DFT results

Crystal  System  Method  Remark  Result
P21/c ZrO2 with 6.25% of the cations replaced by Ge  clamped to the polar phase's (111) plane at +3% biaxial strain, in its own lowest orientation, one quasi-random Zr30Ge2O64 cell  r2SCAN+rVV10  -  average Born effective charge of Ge 4.49 e; average Born effective charge of Zr 5.31 e; average Born effective charge of O -2.63 e
monoclinic (P21/c) Hf0.25Zr0.75O2 with Ge on 3.12% of the cation sites  stress-free, one quasi-random Zr24Hf7GeO64 cell  r2SCAN+rVV10  -  average Born effective charge of Ge 4.48 e; average Born effective charge of Zr 5.28 e; average Born effective charge of Hf 5.19 e; average Born effective charge of O -2.62 e
tetragonal (P42/nmc) HfO2 with Ge on 18.8% of the cation sites  stress-free, one quasi-random Hf26Ge6O64 cell  r2SCAN+rVV10  the tetragonal cell is distorted, and is tetragonal only on average  average Born effective charge of Ge 4.16 e; average Born effective charge of Hf 5.16 e; average Born effective charge of O -2.49 e
tetragonal P42/nmc phase of Hf0.5Zr0.5O2 with Ge on 6.25% of the cation sublattice and charge-uncompensated vacancies on 3.12% of the O sublattice  stress-free, one quasi-random Hf15Zr15Ge2O62 cell  r2SCAN+rVV10  the cell is held, and may deform if free  average Born effective charge of Ge 2.88 e; average Born effective charge of Hf 5.30 e; average Born effective charge of Zr 5.39 e; average Born effective charge of O -2.68 e
P21/c Hf0.5Zr0.5O2 with 6.25% of the cations replaced by Ge  clamped to the polar phase's (111) plane at +3% biaxial strain, in its own lowest orientation, one quasi-random Hf15Zr15Ge2O64 cell  r2SCAN+rVV10  -  average Born effective charge of Ge 4.45 e; average Born effective charge of Hf 5.18 e; average Born effective charge of Zr 5.27 e; average Born effective charge of O -2.59 e